When KBa2BiO5 (space group Immm) (-1% biaxial strain in the (010) plane) is calculated with HSE06, the lattice constant a is 4.228 Å, the lattice constant b is 6.534 Å, the lattice constant c is 12.02 Å, the density is 6.028 g/cm³, the mean distance to the nearest neighbour is 2.320 Å and the shortest distance from Bi to its first shell of neighbours is 2.091 Å.